r²SCAN+D4 run on Cd2O3Sr (space group Immm, orthorhombic) finished: ΔH_f = -1.79 eV atom⁻¹
DFT-r2SCAN run on Al4N3P (space group P3m1, trigonal), on the lattice of Ga4N3P (remark: without LO-TO splitting) finished: maximum zone-center phonon frequency (no LO-TO splitting) = 729 cm⁻¹
DFT-r2SCAN run on In3Ga2Al2P7 (space group R3m) finished: a-axis lattice constant = 3.995 angstrom, lattice constant c = 68.77 angstrom, density ρ = 3.955 g/cc, mean nearest-neighbour (NN) spacing = 2.402 angstrom
DFT-r2SCAN run on Al3As4In3Sb2 (space group P3m1, trigonal), at 1 GPa (remark: without LO-TO splitting) finished: maximum zone-center phonon frequency (no LO-TO splitting) = 375 cm⁻¹